DFT results

r2SCAN+rVV10 predicts that RbBCl4 (space group P-42_1c) has a hole mass (in the ab plane) of 5.1 m_e and a hole mass (along c) of 6.6 m_e.

r2SCAN+rVV10 gives Ag3PuBr7 (space group Cm) a hole mass (at 23° from c) of 2.1 m_e, a hole mass (along b) of 2.5 m_e and a hole mass (at 2° from [10−1]) of 8.9 m_e.